First-principles data

Task: estimate the r²SCAN+U result for CuMgV2O6 (C2221).
Answer: formation energy from the elements -2.13 eV/atom

Q: What does r²SCAN+rVV10 give for CdBeSe₂ (I-42d)?
A: The formation energy from the elements is -0.81 eV/atom.